DFT results

CH₃CH₂I* → C₂H₅* + I* on Rh(111) precovered with 9.9 F/nm², lateral cell area: 1.01 nm² / harmonic transition-state theory on optB88-vdW//rev-vdW-DF2 (remark: the same calculation in rev-vdW-DF2 missed its lab check on clean surfaces' barriers) / log10(kf/s⁻¹) at 200 °C 9.3 / log10(kf/s⁻¹) at 300 °C 10.0 / log10(kf/s⁻¹) at 400 °C 10.4 / 300 °C reverse rate constant per site at unit coverages, log10(k/s⁻¹) 6.7